DFT results

[r2SCAN+rVV10] FeAgCl5 (#15), (010) surface: E_surf = 0.23 J/m²
[r²SCAN] double perovskite strontium magnesium tungstate (#87), (101) surface: E_surf = 1.37 J/m²
[r²SCAN] NbVO5 (Pnma), (100) surface: E_surf = 0.47 J/m²
[r²SCAN] Ti3LiO6 (#12), (10-1) surface: E_surf = 0.89 J/m²
[r²SCAN] Sc5Se6 (C2/m), (20-1) surface: E_surf = 0.54 J/m²
[r²SCAN] PtO (platinum(II) oxide) (#131), (101) surface: E_surf = 1.15 J/m²
[r²SCAN] Sr3IrC3N3 (#176), (10-10) surface: E_surf = 0.57 J/m²
[r²SCAN] D019 PtCo3, (20-21) surface: E_surf = 2.33 J/m²
[r²SCAN] Ni2Co (#71), (013) surface: E_surf = 2.27 J/m²
[r²SCAN] HgCu2GeSe2S2 (#5), (001) surface: E_surf = 0.39 J/m²
[r2SCAN+rVV10] Ga4CdAs4S (#160), (11-20) surface: E_surf = 0.78 J/m²
[r²SCAN] D019 GaFe3, (0001) surface: E_surf = 1.87 J/m²
[r2SCAN+rVV10] W4ZrO12 (#14), (100) surface: E_surf = 1.11 J/m²
[r2SCAN+rVV10] FeAl2S4 (iron thioaluminate) (#164), (0001) surface: E_surf = 0.13 J/m²
[r²SCAN] Sc4Pt3Al16 (P4/mmm), (203) surface: E_surf = 1.37 J/m²
[r2SCAN+rVV10] RhZr3O (#63), (001) surface: E_surf = 2.03 J/m²